Calculated properties

OH-terminated amorphous SiO$_{2}$ (4.1 OH nm⁻²), O atom (bonded to Mo) of intact adsorbed MoOCl4, surface coverage 0.69 nm⁻² | r2SCAN on r2SCAN+rVV10 geometries (remark: one small patch, and a learned potential made the glass; the surface is metastable, as it has a lower form) | Bader charge of O (ground state) -0.65 e | Bader charge of O (with the core hole, counting its charge) -0.45 e | adsorbate's gain of Bader electrons with the core hole (which overstates the charge transfer) 0.11